Calculated properties

Formula & Case & Theory & Remark & Result \\
\hline
the reaction Ru(C2H5)Cp(CO)2* → Ru(cyclo[CCHCHCHCH])(C2H5)(CO)2* + H* on Ru(10-15) precovered with 8.9 NH per nm² & 1.69 nm² cell & harmonic transition-state theory on rev-vdW-DF2 & this method missed its lab check on clean surfaces' barriers; may be too fast, as any rise to the separated fragments isn't counted & log10(k$_f$/s⁻¹) at 200 °C 3.8; log10(k$_f$/s⁻¹) at 300 °C 5.5; log10(k$_f$/s⁻¹) at 400 °C 6.8; log10(reaction probability per collision from the gas) at 300 °C, site blocking by the layer ignored -0.5 \\
ligand-elimination step Mo(CH$_2$CHCH$_2$)* + H* → Mo* + CH$_3$CHCH$_2$* on Mo(110) & - & harmonic transition-state theory on optB88-vdW//rev-vdW-DF2 & the same calculation in rev-vdW-DF2 missed its lab check on barriers & log10 of the forward rate constant in s⁻¹ at 200 °C, per site at unit coverages 0.7; log10 of the forward rate constant in s⁻¹ at 300 °C, per site at unit coverages 2.9; log10 of the forward rate constant in s⁻¹ at 400 °C, per site at unit coverages 4.5; log10 of the reverse reaction rate per site in s⁻¹ at unit coverages and 300 °C 7.4 \\